First-principles data

fluorinated monoclinic HfO2(001), with 7.6 bridging F per nm², Hf atom (bonded to 4 Cl, and to O and F of the surface) of intact adsorbed HfCl4, coverage 0.95 per nm² | r2SCAN ΔSCF on r2SCAN+rVV10 geometries (remark: its lab check passed, but had no case like this; one of several forms of this termination; the surface is metastable, as it has a lower form; its calibration, in a metal, may not carry over; less sure for a transition metal in a compound) | core-level Hf 4f7/2 binding energy (from the vacuum level of the adsorbate-free surface, calibrated to one measured line): 23.04 eV